{"compound": "CaPdSn", "space_group": "P4/nmm", "method": "PBEsol+SOC", "density of states within about 0.2 eV of the Fermi level [states/eV per atom]": 0.634}